{"formula": "AlF2* → AlF* + F* on Al/Ru-terminated RuAl(110)", "xc": "r²SCAN+rVV10//rev-vdW-DF2", "remark": "the same calculation in rev-vdW-DF2 missed its lab check; the slab's lower magnetic state isn't used; the top lies below the separated reactants or products", "activation barrier from the adsorbed reactant [eV]": 0.42}
{"formula": "the aqueous cleavage of the Ge-Ge bond of Ge(GeH3)2(OH)-GeH3 (a cluster model of germanium) by HF with H3O⁺", "case": "3 further explicit waters, etchant at 1 mol/L, its parts already together, associative path", "xc": "ωB97M-V/C-PCM//B3LYP-D4", "remark": "this method missed its lab check", "Gibbs energy of the reactant complex relative to the separated reactants (25 °C) [kJ/mol]": 26.4, "Gibbs energy of the first intermediate relative to the separated reactants (adduct, 25 °C) [kJ/mol]": 13.5, "Gibbs energy of the second transition state relative to the separated reactants (Ge-Ge breaks, 25 °C) [kJ/mol]": 169.9, "Gibbs energy of the second intermediate relative to the separated reactants (with the bond broken and a new group on the center, 25 °C) [kJ/mol]": 163.7, "Gibbs energy of the third transition state relative to the separated reactants (2 H transfers, 25 °C) [kJ/mol]": 162.5, "Gibbs energy of the product complex relative to the separated reactants (25 °C) [kJ/mol]": 13.0}
{"formula": "Si", "sg": "Fd-3m", "case": "B at an Si lattice site, negative Frank partial (vacancy type),, Burgers vector 1/3⟨111⟩, line along ⟨110⟩, fault plane (111), core structure: 5/7 ring, with every atom fourfold, one defect per 15.4 Å of line", "xc": "HSE06 on r²SCAN geometries", "remark": "not checked against measurements", "most stable charge state (at the core, Fermi level at mid-gap) [e]": -1, "most stable charge state (in the bulk, Fermi level at mid-gap) [e]": -1}
{"formula": "Zn4SeS3", "sg": "P-43m", "case": "Nb on Zn's site, an ordered alloy", "xc": "r²SCAN with HSE06 band edges", "remark": "less sure for a partly filled d or f shell; an unsure finite-size correction; the host's gap may be too narrow", "transition level above valence band (+3/+2) [eV]": 0.31, "transition level below conduction band (+3/+2) [eV]": 2.72}
{"formula": "parallel bilayer GaSe with AbbA BccB stacking", "case": "2 GPa pressure applied perpendicular to the layers, first letter is the lowest site, anion sites in capitals", "xc": "r²SCAN+rVV10", "remark": "not checked against measurements", "interlayer spacing between the facing atomic planes [Å]": 3.012, "electrostatic potential step (vacuum above minus below) [mV]": -32.9, "interlayer shear mode of rigid layers [cm-1]": 19.0, "interlayer breathing mode of rigid layers [cm-1]": 36.1, "mean electrostatic potential at the upper layer's atoms minus the lower's [mV]": -34.0, "electron transfer from the lower layer to the upper [×10¹² cm⁻²]": 1.35}
{"formula": "adsorbed 3-atom Mo cluster on the clean hexagonal La2O3 (0001) facet", "case": "lowest-energy isomer identified, without surface reaction", "xc": "rev-vdW-DF2", "remark": "the same calculation in r2SCAN+rVV10 missed its lab check", "binding energy per atom against isolated adatoms (positive if bound) [eV]": 2.61, "energy to detach one atom as an isolated adatom [eV]": 3.41, "energy per atom relative to the bulk metal [eV]": 2.98, "binding energy per atom against free atoms (positive if bound) [eV]": 3.78}
{"formula": "reaction SiH4* → SiH3* + H* on Si-terminated tetragonal MoSi2(112) precovered with 1.8 C6H6 per nm²", "case": "1.65 nm² of surface per periodic cell", "xc": "RPBE//rev-vdW-DF2", "remark": "the reactant is unbound in this method, so this means little", "activation barrier from the adsorbed reactant [eV]": 0.54}
{"formula": "interface-adjacent H interstitial in the Al2SiO5/GaN(0001) heterostructure", "case": "1.8 Å into a-Al2SiO5 from interface 1, Ga-face GaN(0001)/a-Al2SiO5, bonded to 1 O for q = +1, to 1 Si for q = -1, E_F = VBM of GaN, relative to H2 molecules", "xc": "HISS", "remark": "one site in one model; includes a wider rearrangement of the stack; not converged with the cell's size; not checked against measurements", "formation energy (charge -1) [eV]": 3.47}